Calculated properties

Task: estimate the PET-MAD-S 1.6 (machine-learned potential) result for cubic LiMoOsGa (space group F-43m, cubic).
Answer: bulk modulus 185 GPa

Q: What does PET-OMat-S+D3(BJ) (machine-learned potential) give for rhombohedral MgHgZn3S5 (space group R3m, rhombohedral)?
A: The bulk modulus is 67 GPa.

Task: estimate the PBEsol result for monoclinic Nb3Al5As (space group C2, monoclinic).
Answer: bulk modulus 139 GPa

Task: estimate the PBEsol result for trigonal Hg2Cd2S3Se (space group P3m1, trigonal).
Answer: bulk modulus 58 GPa

Q: What does MACE-MPA-0+D3(BJ) (machine-learned potential) give for cubic Pb6SiO8 (space group F-43m, cubic)?
A: The bulk modulus is 36 GPa.

Q: What does PET-OMat-S (machine-learned potential) give for monoclinic MgSnPAs (space group Cc, monoclinic)?
A: The bulk modulus is 50 GPa.

Task: estimate the PBEsol result for rhombohedral FeTi (space group R-3m, rhombohedral).
Answer: bulk modulus 211 GPa

Task: estimate the PBEsol result for rhombohedral CdSn2As2 (space group R-3m, rhombohedral).
Answer: bulk modulus 58 GPa

Q: What does PBEsol give for Ga7P4As2Sb (space group R3m)?
A: The bulk modulus is 73 GPa.

Q: What does PET-MAD-S 1.6 (machine-learned potential) give for trigonal Ba2SrSb2 (space group P-3m1, trigonal)?
A: The bulk modulus is 29 GPa.

Q: What does SevenNet-0 (machine-learned potential) give for tetragonal Hf5Pd3 (space group P4/mmm, tetragonal)?
A: The bulk modulus is 151 GPa.

Task: estimate the PET-OMAD-S (machine-learned potential) result for tetragonal WRh2Al (space group P4/mmm, tetragonal).
Answer: bulk modulus 238 GPa

Q: What does HSE06 give for monoclinic AlB3PNAs2 (space group Cm, monoclinic)?
A: The bulk modulus is 149 GPa.

Q: What does PBEsol give for orthorhombic TaWNb2P4 (space group Fmm2, orthorhombic)?
A: The bulk modulus is 217 GPa.

Q: What does PBEsol give for hexagonal ZrCo3Si2 (space group P6/mmm, hexagonal)?
A: The bulk modulus is 220 GPa.

Q: What does PBEsol give for rhombohedral BeCd4S2Se3 (space group R3m, rhombohedral)?
A: The bulk modulus is 57 GPa.

Task: estimate the SevenNet-0 (machine-learned potential) result for hexagonal Ti3C2Ta (space group P6_3/mmc, hexagonal).
Answer: bulk modulus 200 GPa

Task: estimate the MACE-MPA-0 (machine-learned potential) result for trigonal SrInGeH (space group P3m1, trigonal).
Answer: bulk modulus 42 GPa

Q: What does PBEsol give for hexagonal Zr3C2P (space group P6_3/mmc, hexagonal)?
A: The bulk modulus is 200 GPa.

Q: What does rigid-ion Morse (force field) give for rhombohedral Sc2MgO4 (space group R3m, rhombohedral)?
A: The bulk modulus is 162 GPa.

Q: What does PBEsol give for tetragonal In2TeSe (space group P4mm, tetragonal)?
A: The bulk modulus is 43 GPa.

Q: What does PET-MAD-S 1.6 (machine-learned potential) give for tetragonal CaInAlTe4 (space group P4/nbm, tetragonal)?
A: The bulk modulus is 27 GPa.

Q: What does MACE-MPA-0 (machine-learned potential) give for TiRhCuAl (space group F-43m)?
A: The bulk modulus is 166 GPa.

Q: What does MACE-MPA-0 (machine-learned potential) give for tetragonal BaPtPb3 (space group I4mm, tetragonal)?
A: The bulk modulus is 40 GPa.

Q: What does PBEsol give for monoclinic TiNb2CN2 (space group Cm, monoclinic)?
A: The bulk modulus is 297 GPa.

Task: estimate the PBEsol result for trigonal Sr2MgS3 (space group P-3m1, trigonal).
Answer: bulk modulus 59 GPa

Q: What does PBEsol give for tetragonal Cs2NaAlBr5F (space group I4mm, tetragonal)?
A: The bulk modulus is 20 GPa.

Task: estimate the PBEsol result for tetragonal BaAuGa2Si (space group I4mm, tetragonal).
Answer: bulk modulus 71 GPa

Task: estimate the PBEsol result for monoclinic CdTlGaSe2Te2 (space group C2, monoclinic).
Answer: bulk modulus 28 GPa

Task: estimate the PBEsol result for trigonal InAl5As3Bi3 (space group P3m1, trigonal).
Answer: bulk modulus 52 GPa

Task: estimate the SevenNet-l3i5 (machine-learned potential) result for orthorhombic HfRhPtPd (space group Pmmm, orthorhombic).
Answer: bulk modulus 207 GPa

Q: What does EAM (force field) give for Ta3W2Mo (space group P3m1)?
A: The bulk modulus is 238 GPa.